formula  system  functional  remark  net atomic charge of H from Bader analysis [e]
substitutional H on an O site (H_O) in low-density amorphous InGaZnO4 (4.75 g/cm³)  charge 0, with H bonded to Ga at 1.61 Å, Zn at 1.74 Å, and 2.77 Å from the nearest O  DFT-r2SCAN  a learned potential made the glass  -0.41